Formula, Symmetry, Case, Theory, Remark, Result
Al3Sc, Pm-3m, "free-standing 0.72 nm thick (110) film, 5 atomic layers, both faces Al-terminated, with 4.2 O atoms/nm² adsorbed in an ordered layer on the top face", PBEsol on rescaled r²SCAN geometries, not checked against measurements, "energy of adsorption per oxygen atom from 1/2 O2, negative when bound, neglecting zero-point vibrations -4.33 eV"
SnO2 (rutile) (301)[010] STGB, -, -, HSE, not checked against measurements, work of separation (W_sep) 2.78 J m-2
V_O near the a-SiO2/a-InGaZnO4 interface, -, "within a-InGaZnO4, 1.2 Å beyond interface 2, first shell of 3 In", HSE, one site in one model; a metastable level; the glass itself may hold the carrier; not converged with the cell's size; an unsure charge correction; this method missed its lab check; includes rebonding, "vertical defect level above the valence band edge of amorphous InGaZnO4, charge state -1 to -2 3.47 eV; relaxation energy after the vertical transition from charge -1 to -2 0.88 eV; vertical defect level above the valence band edge of amorphous InGaZnO4, charge state -2 to -1 1.57 eV; relaxation energy after the vertical transition from charge -2 to -1 1.02 eV; configuration coordinate displacement ΔQ for the -1/-2 transition 8.1 amu^½ Å"
InAs (F-43m) with Ge on 1.56% of the As sites (2.8×10²⁰ cm⁻³), -, "periodic array of neutral dopants, at the undoped r2SCAN+rVV10 lattice, no spin-orbit coupling", TASK on r²SCAN geometries, the same calculation in HSE06 missed its lab check, band-filling shift of the absorption edge for as many holes in the rigid bands of the dopant-free host 0.245 eV; optical effective mass of the undoped host at the same hole concentration in the rigid-band approximation 0.451 m₀; unscreened free-carrier plasma energy from rigid emptying of the undoped host's valence bands to the same hole concentration 0.922 eV
β-Si3N4(0001) functionalized with NH2 at 6.0/nm² and NH at 6.0/nm², -, "band of the rock of CH3 bonded to N (the 3rd highest in wavenumber of 4 such; one mode per cell) at the reacting site after the step N-H* + SiMe3(NMe2) → N-SiMe2(NMe2)* + CH4, A_cell = 1.5 nm²", r²SCAN+rVV10, such values missed their lab check in r2SCAN+rVV10; the product may have lower forms, band position (harmonic approximation) 1121 cm^-1; harmonic wavenumber after deuteration (H → D) 856 cm^-1
scission of surface-bound SiH3SiH2 into surface-bound SiH3 and SiH2 on the Co/Si termination of CoSi2(110), -, -, rev-vdW-DF2, not checked against measurements; a bond is so stretched that an adsorbate may be little more than its pieces, ΔE_r (each adsorbed species calculated separately) -0.05 eV
"H-passivated Si(100)-(2×1), each dimer atom bonded to one H", -, "reaction Si-H* + SiMe3(NC4H8) → Si-SiMe3* + pyrrolidine (ligand exchange on a hydrogen-ended surface), lateral cell area of 1.18 nm²", r²SCAN+rVV10, not checked against measurements, "binding energy before reaction (negative if bound) -0.51 eV; energy of the separated products relative to the separated reactants 0.17 eV; ΔE_rxn from the separated reactants to the adsorbed products, prior to desorption -0.21 eV; ΔE_des of the gaseous product 0.38 eV"
"gas-phase electron–MoCl2I collision process yielding the MoClI⁺ fragment ion, a neutral Cl atom and 2 free electrons", -, -, PBE0-D3(BJ)//ωB97X-D3(BJ), not checked against measurements, thermodynamic threshold energy at 0 K 12.26 eV
"the aqueous conversion of [Ru(C2H5O7P2)(OH)(H2O)3]⁻ (octahedral, doublet, ligand bound by 2 phosphoryl O, protonated at alcohol O and phosphoryl O) to [Ru(C2H4O7P2)(H2O)4]⁻ (octahedral, doublet, ligand bound by 2 phosphoryl O, protonated at alcohol O)", -, "balanced by liquid water; ligand, in any protonation state: 1-hydroxyethane-1,1-diphosphonate", PBE0-D3(BJ)/SMD//B3LYP-D4 with no outer waters, not checked against measurements, change in standard Gibbs free energy at 25 °C 10.5 kJ/mol
monoclinic HfO2, "P21/c, #14", "H interstitial defect (H_i), charge 0, spin 1/2, about C1 symmetry, nucleus: O with 3 Hf at 2.04 to 2.14 Å and 1 H at 2.20 Å, 2.2 Å from the atom with the most spin", PBEsol on HSE06 geometries, "this charge is never the stable one; the sign means little, as η is near 1", ¹⁷O nuclear quadrupole coupling e²Qq/h -0.46 MHz
gaseous Si(NMe2)(OEt)⁺, -, "doublet, cation of: (dimethylamido)(ethoxo)silicon", ωB97X-D3(BJ), -, E_ZPE 4.233 eV
reaction Ru(PhEt)(chd)* → Ru(cyclo[C(CHCH3)CHCHCHCHCH])(chd)* + H* on Ru(10-11), -, "PhEt: ethylbenzene, chd: 1,3-cyclohexadiene", r²SCAN+rVV10//rev-vdW-DF2, this method puts whole depositions too far uphill, ΔE_r (each adsorbed species calculated separately) -3.83 eV